Computed values

TlLaTe2 [P6_3/mmc] was studied in r²SCAN, where its volume equals 38.5 Å3/atom.